{"formula": "wurtzite gallium(III) nitride", "sg": "P6₃mc", "case": "nearest-neighbor Ca_Ga–Sc_Ga pair, charge +1, spin 1, about Cs symmetry, nucleus: Ga with 4 N at 1.93 to 1.95 Å, 4.66 Å from the atom with the most spin, mean of 2 alike", "xc": "PBEsol on HSE06 geometries", "remark": "the isotropic part lacks core polarization", "isotropic hf interaction constant a of ⁶⁹Ga [MHz]": -6.94, "dipolar hyperfine coupling T(⁶⁹Ga) (A∥ = A_iso + 2T) [MHz]": 1.09}